At the rev-vdW-DF2 level, MgAgAlSe3 in Cc (remark: doubtful: it includes the strain energy of another functional's geometry) shows a total energy with respect to the Cm configuration with 71% unlike-atom pairs of -8.384 meV per atom.
According to PBEsol0, AgCdGaTe3 in Cc (remark: doubtful: it includes the strain energy of another functional's geometry) has a total energy with respect to the Cm configuration with 71% unlike-atom pairs of -0.749 meV per atom.